Co8ZnCdSi6 [R3] / PBEsol / heat of formation -0.4 eV atom⁻¹
Tl2Se5 [C2/m] / WC (remark: doubtful: it includes the strain energy of another functional's geometry) / heat of formation -0.1 eV atom⁻¹
La2Mn2CGe2 [C2/m] / HSE06 (remark: doubtful: it includes the strain energy of another functional's geometry) / heat of formation 0.0 eV atom⁻¹
La6AgAuO12 [C2/m] / SevenNet-0 (machine-learned potential) / heat of formation -2.7 eV atom⁻¹
Ir2NiGe4 [C2/m] / r2SCAN+rVV10 (remark: doubtful: it includes the strain energy of another functional's geometry) / heat of formation -0.2 eV atom⁻¹
HfZr2S3Se3 [Cm] / rev-vdW-DF2 / heat of formation -1.5 eV atom⁻¹
Ga2GeSe [I-42d] / HSE06 / heat of formation -0.4 eV atom⁻¹
Li2NiCu9 [P-3m1] / r2SCAN+rVV10 / heat of formation 0.0 eV atom⁻¹
ZrCuSn [P63mc] / r²SCAN / heat of formation -0.4 eV atom⁻¹
Ag2GeTe3 [Imm2] / r2SCAN+SOC (remark: doubtful: it includes the strain energy of another functional's geometry) / heat of formation -0.1 eV atom⁻¹
Pb6STe4Se [Cm] / LDA (remark: doubtful: it includes the strain energy of another functional's geometry) / heat of formation -0.5 eV atom⁻¹
Bi3SbTe2 [C2/c] / BEEF-vdW (remark: doubtful: it includes the strain energy of another functional's geometry) / heat of formation 0.0 eV atom⁻¹
Sr3Ni [P6322] / PBEsol / heat of formation 0.0 eV atom⁻¹
WCr [Pm-3m] / PBEsol / heat of formation 0.0 eV atom⁻¹
Y4PdZn2Al [R-3m] / SOGGA (remark: doubtful: it includes the strain energy of another functional's geometry) / heat of formation -0.5 eV atom⁻¹
Be2Ge2PSbAs2 [P1] / r²SCAN / heat of formation -0.2 eV atom⁻¹
beta-PbO2 [P42/mnm] / SevenNet-l3i5 (machine-learned potential) / heat of formation -0.8 eV atom⁻¹; vs experiment: formation enthalpy = -277 kJ/mol (rutile, 298 K)
Ca2AgC [Cmcm] / PBEsol / heat of formation 0.2 eV atom⁻¹
Pt3Ag7 [Pmm2] / PET-OMAD-S (machine-learned potential) / heat of formation 0.0 eV atom⁻¹
Ti5MoRu4 [P4/mmm] / MACE-MPA-0 (machine-learned potential) / heat of formation -0.6 eV atom⁻¹
Sc5SeS5 [C2/m] / LDA (remark: doubtful: it includes the strain energy of another functional's geometry) / heat of formation -2.1 eV atom⁻¹
Ti4Ru2Ir [P-1] / PET-OMat-S (machine-learned potential) / heat of formation -0.7 eV atom⁻¹
MoCr [Pm-3m] / MACE-MPA-0 (machine-learned potential) / heat of formation 0.1 eV atom⁻¹
Hf2ZrTi3Sn3 [Amm2] / r²SCAN / heat of formation -0.4 eV atom⁻¹